Computed values

the gas-phase ion-pair formation e⁻ + SeMe(SMe) → SeMe⁻ + SMe⁺ (rearranged) + e⁻ was studied in r2SCAN-D4//ωB97X-D3(BJ) (remark: not checked against measurements), where its thermochemical threshold energy at 0 K equals 8.67 eV.
Mg on B's site next to a vacancy of N in BN (F-43m) (charge -1, spin 1/2, about Cs symmetry, nucleus: Mg with 3 N at 1.93 to 1.95 Å, part of the defect, 2.28 Å from the atom with the most spin) was studied in DD-PBE0 on HSE06 geometries, where its quadrupole coupling eQVzz/h of ²⁵Mg equals -12.3 MHz and its net spin on the atom (in its Voronoi cell) equals 0.083 electrons.
boundary diffusion of B along the Σ5 (001) TGB in face-centered cubic Ir was studied in PBEsol (remark: the same calculation in r2SCAN missed its lab check), where its migration barrier of the interstitial B (along [-130]) equals 1.85 eV.
Within TASK, nitrogen substituting for oxygen together with added hydrogen near the amorphous Al2O3/amorphous InGa3Zn2O8 interface (d_int = 2.5 Å (in a-InGa3Zn2O8, from interface #1)) (remark: one site in one model; one charge is only metastable; the glass itself may hold the carrier; the passivant doesn't stay bonded at the defect; includes a wider rearrangement of the stack; the same calculation in HSE06 missed its lab check) is found to have a transition level above valence band of amorphous InGa3Zn2O8 (+1/0) of -0.30 eV.
the dissociation of adsorbed CHCHCHCHCCH into adsorbed CHCCHCHCHC and H on Cu(111) was studied in r2SCAN+rVV10//rev-vdW-DF2 (remark: the same calculation in rev-vdW-DF2 missed its lab check), where its activation barrier from the adsorbed reactant equals 0.69 eV.
The reaction Sr* + F* + HI(g) → SrI* + HF(g) at a top Sr atom (originally bonded to 7 F) on SrF2(111) slab (1.29 nm² surface cell) was studied in RPBE//r2SCAN+rVV10 (remark: not checked against measurements), where its reaction energy of the ligand's uptake equals 0.03 eV.
Within RPBE on r2SCAN geometries, Nb on Ti's site in TiTaN2 (I41/amd) (an ordered alloy) (remark: not checked against measurements) is found to have a solution energy (against bulk Nb and bulk Ti) of 1.67 eV.
Within r2SCAN ΔSCF on r2SCAN+rVV10 geometries, a surface O atom (bonded to 3 La, and to Al of the adsorbate; 0.4 Å below the adsorbate-free surface's top heavy atom) beside the adsorbed product of the step O-H* + O-AlMe2* → (O)2AlMe* + CH4 (earlier: AlMe3 monomer binds at O-H and loses Me as CH4) on hydroxylated hexagonal La2O3(0001), with 10.0 OH per nm² (coverage 0.83 per nm²) (remark: its lab check passed, but had no case like this; one of several forms of this termination; the surface is metastable, as it has a lower form; the product may have lower forms; a little less sure, as it converged slowly) is found to have a core-level O 1s binding energy (from the vacuum level of the adsorbate-free surface, calibrated to one measured line) of 532.67 eV.
An O atom (bonded to 2 In and 2 Zn; 3.48 Å from the defect) at an O vacancy (charge 0; the missing O was bonded to 1 In, 1 Ga and 2 Zn; nearest metals Ga at 1.6 Å, In at 1.6 Å, Zn at 2.7 Å, Zn at 2.9 Å and Ga at 3.1 Å) in amorphous mixed oxide of indium, gallium and zinc in the atomic proportions 1:1:2 was studied in r2SCAN (remark: such values missed their lab check; a learned potential made the glass; the sign means little, as η is near 1), where its quadrupole coupling C_Q of ¹⁷O equals 4.01 MHz and its field-gradient asymmetry η equals 0.94.
Within ωB97M-V//r2SCAN+rVV10, the ligand transfer F* + SiI4 → I* + SiFI3, which hands I to a top La atom (originally bonded to 9 F) on LaF3(0001) slab (1.33 nm² surface cell) (remark: not checked against measurements) is found to have an adsorption energy before reaction (negative if bound) of -0.84 eV.
Within G0W0@ωB97X-D3(BJ)//ωB97X-D3(BJ), gaseous Sn(NCO)4 (name: tetrakis(isocyanato)tin) (remark: not checked against measurements) is found to have a binding energy of occupied level 8 (counted from the highest, with levels of like energy grouped) of 18.4 eV, a binding energy of occupied level 9 (counted from the highest, with levels of like energy grouped) of 18.5 eV, a binding energy of occupied level 10 (counted from the highest, with levels of like energy grouped) of 21.3 eV, a binding energy of occupied level 11 (counted from the highest, with levels of like energy grouped) of 29.5 eV and a binding energy of occupied level 12 (counted from the highest, with levels of like energy grouped) of 34.6 eV.
atomic N adsorbed on zinc-blende ZnS(110), with one H2S for each top Zn, a third of them split into SH and H (coverage 0.82 per nm²) was studied in HSE06-D3//r2SCAN+rVV10 (remark: not checked against measurements; the surface is metastable, as it has a lower form; at best metastable, as a reacted form is lower in r2SCAN+rVV10), where its adsorption energy (negative if bound) equals -2.03 eV and its adsorption energy (against half a free N2 molecule) equals 2.87 eV.
Within r2SCAN+rVV10//rev-vdW-DF2, the reaction Mo2N(s) + MoI4(g) → 2 MoI2(s) + MoN(s) (remark: this method missed its lab check, putting depositions too far uphill) is found to have an electronic reaction energy of -2.75 eV, a reaction free energy with each gas at 1 bar (200 °C) of -1.49 eV, a reaction free energy with each gas at 1 bar (300 °C) of -1.24 eV and a reaction free energy with each gas at 1 bar (400 °C) of -1.00 eV.
Within HSE06, substitutional Si on the S site in 2H-MoS2 (remark: a charge may not be stable) is found to have a transition level below conduction band (-1/-2) of 0.19 eV.
An O atom (bonded to 3 In and 1 Zn; 3.26 Å from the defect) at an O vacancy (charge +2; the missing O was bonded to 2 In, 1 Ga and 1 Zn; nearest metals Zn at 2.0 Å, Ga at 2.5 Å, In at 2.6 Å, In at 2.7 Å and Ga at 2.8 Å) in amorphous In-Ga-Zn oxide (In:Ga:Zn = 2:1:2) was studied in LAK on r2SCAN geometries (remark: such values missed their lab check; a learned potential made the glass), where its quadrupole coupling C_Q of ¹⁷O equals -2.68 MHz.
Within r2SCAN+rVV10//rev-vdW-DF2, the reaction H2* + Cl* → HCl* + H* on Si-terminated CoSi2(111) precovered with 9.9 Cl per nm² (surface cell area 1.12 nm²) (remark: not checked against measurements; the surface itself rearranges; the layer rearranges into a lower form than its reference; the layer has a lower arrangement that the search missed; may include a further rebuilding of the surface) is found to have a reaction energy (each species adsorbed separately) of -0.21 eV.